DFT results

## SnGeSi [P3m1], Al substituting for Ge (next to 3 Ge and 1 Si), 1 in 12
B3LYP results
calculated widest gap in the density of states around EF: 0.271 eV
calculated HOMO-LUMO energy gap ΔEHL: 0.000 eV

## Ti3Cr2N5 [C2/m]
r²SCAN results
mean atomic volume: 9.2 Å^3/atom

## ordered Al0.25Ga0.75N [Pm-3m, #221]
GW (G₀W₀@PBE) results
calculated band gap: 1.97 eV
expt.: Al0.25Ga0.75N (alloy): optical gap = 4.2 eV (film, nanostructure, 10 K, approximate absorption edge, waveguide layer in GaN quantum dot heterostructure, photoluminescence excitation)

## Bi2MnSe2Te2 [R-3m, #166], neutral Se vacancy (V_Se), relative to the pure elements, supercell of 28 atoms
PET-OMat-S+D3(BJ) (machine-learned potential) results
formation energy: 2.34 eV